Crystal & Symmetry & System & Theory & Remark & Result \\
\hline
hexagonal Al$_3$Cu$_2$Y & #191 & - & rMS-RPBEl & doubtful: it includes the strain energy of another functional's geometry & formation energy -0.5 eV per atom \\
monoclinic GaBa$_2$Se$_4$ & #14 & - & PET-OMat-S (machine-learned potential) & - & volume 32 Å³ per atom \\
Ba2RuFeS6 & Fm-3m & - & r2SCAN & - & density of states within about 0.2 eV of the Fermi level 0.439 states/eV per atom; spin polarisation near the Fermi level -66.57 %; largest spin moment on one atom 3.554 μB \\
monoclinic MoVZr$_3$C$_5$ & #8 & - & PET-OMat-S (machine-learned potential) & - & bulk modulus 238 GPa \\
orthorhombic Ti$_2$N$_2$BrI & #25 & cell parameters taken from Hf$_2$N$_2$BrI & rev-vdW-DF2 & - & shear modulus (Hill average) 19.23 GPa; Young's modulus (Hill average) 42.51 GPa; Poisson's ratio (Hill average) 0.105 \\
cubic AlFeCo$_2$ & #225 & - & TM & - & volume 11 Å³ per atom \\
monoclinic PNO$_2$F$_6$ & #12 & under 1 GPa & HSE06+D3 & - & lattice constant a 8.572 Å; lattice constant b 5.610 Å; lattice constant c 4.840 Å; density 2.725 g/cm³; mean distance to the nearest neighbour 1.464 Å; mean distance from the P site to its 6 nearest neighbours 1.611 Å \\
PtTiTaSe6 & Cm & under 2 GPa pressure & HSE06 & - & calculated band gap 0.0 eV \\